Within r2SCAN, Cs₂ZnO₂ in Ibam, orthorhombic is found to have an electron band mass of 0.34 m0.
Within r2SCAN, TaIrRhNi in Pmmm is found to have a heat of formation of -0.56 eV/atom.
Within r2SCAN, MnP-type vanadium monosulfide is found to have a lowest ω_opt(Γ) (< 0 if imaginary) of 120.2 cm^-1.
Within PET-OMat-S (machine-learned potential), ordered GeSe₀.₇₅S₀.₂₅ in Cm, monoclinic is found to have a V/N of 29.4 Å3/atom.
Cs₂MoOF₅ in I4mm, tetragonal was studied in optB88-vdW, where its lowest ω_opt(Γ) (< 0 if imaginary) equals 67.23 cm^-1.
Within SevenNet-0 (machine-learned potential), Ti4NiAg in Cmmm is found to have a heat of formation of -0.15 eV/atom.
Within r2SCAN, PtCu2In in P4/mmm is found to have a V/N of 14.6 Å3/atom.
Within PBEsol, Ti₂VC₃ in Immm, orthorhombic (remark: without LO-TO splitting) is found to have an ω_max(Γ) of 697 cm^-1.
Within LDA, ScZr₂HgN in P4/mmm, tetragonal is found to have a C33 of 269.7 GPa, a C44 of 88.01 GPa, a Poisson's ratio (Hill) of 0.271, an aggregate compressional wave velocity V_P of 5.584 km/s, a transverse wave speed c_T in a polycrystalline solid of 3.131 km/s and a Debye temperature Θ_D from the average sound velocity of 404.1 K.
Within PET-MAD-S 1.6+D3(BJ) (machine-learned potential), Ta₃Nb₃As₃Sb₂P in C2, monoclinic (-2.25% biaxial strain parallel to (001)) is found to have a V/N of 17.5 Å3/atom.
MgPd2Au in C2/m was studied in PET-OMAD-S (machine-learned potential), where its V/N equals 15.5 Å3/atom.
ZrTaNb₂N₄ in Pmm2, orthorhombic was studied in HSE06 (remark: doubtful: it includes the strain energy of another functional's geometry), where its heat of formation equals -1.36 eV/atom.
Within HSE06+D3, arsenic sulfoiodide (AsSI) in P3m1, trigonal (lattice parameters set to SbSI values) is found to have a calculated bandgap of 1.86 eV.
Na₄HF₃ in Pm-3m, cubic was studied in AFQMC, where its cohesion energy equals 3.484 eV/atom.
Within PBEsol, RuSi4P4 in P1 is found to have a heat of formation of -0.41 eV/atom.
V₂Al₃ in C2/m, monoclinic (uniaxial strain ∥ [001]: +2%, transverse dimensions constant) was studied in PBEsol (remark: without LO-TO splitting), where its ω_max(Γ) equals 357 cm^-1.